Simulation summary

crystal	space group	case	functional	remark	¹⁷⁷Hf isotropic hyperfine parameter a_iso [MHz]	axial hyperfine constant b of hafnium-177 with A∥ = a + 2b [MHz]
monoclinic hafnium(IV) oxide	P21/c, #14	nickel replacing hafnium, charge +1, spin 1/2, about C1 symmetry, nucleus: Hf with 7 O at 2.03 to 2.40 Å, 2.4 Å from the atom with the most spin	r2SCAN on HSE06 geometries	hardly checked against measurements for such a metal; a lower, rearranged state exists; the ground state is unsure; the isotropic part lacks core polarization	-11.3	-0.57